Computed values

Fm-3m silver(100) contact on P4/nmm calcium hydride chloride (001) / r2SCAN+rVV10 with HSE06 band edges (remark: this method failed a lab check: a barrier's change between two metals on one substrate) / electron barrier 1.52 eV / hole barrier 3.41 eV
R-3m KPrS2(0001)/R-3c alumina(0001) / r2SCAN+rVV10 / work of separation 0.718 J/m² / shortest distance across 2.48 Å / interface dipole -2.28 eV
a-Hf0.9Al0.1O1.95 on top of 4H-SiC / r2SCAN with hybrid band edges (remark: a learned potential made the glass) / hole barrier 2.28 eV
SrGaGe (P63/mmc) / r2SCAN / density 5.11 g/cm³ / energy above competing phases -11 meV/atom / cohesive energy 3.47 eV/atom / states at Fermi level 0.33 per eV per atom
cadmium(10-10) contact to 1L zirconium triselenide / r2SCAN+rVV10 (remark: the sheet didn't stay whole) / change of vacuum level on adding the sheet 0.985 eV
P63mc gallium nitride (11-20)/R-3 magnesium titanate (01-12) interface / r2SCAN+rVV10 with HSE06 band edges / valence offset (film less substrate) 1.78 eV / conduction offset (film less substrate) -0.287 eV
As2NiU (P4/nmm, No. 129) / r2SCAN / net magnetic moment 0.0 μB/atom
Fm-3m gold(111)/Imma magnesium heptaboride (001) / r2SCAN+rVV10 (remark: this method failed a lab check: work of separation) / work of separation 3.08 J/m²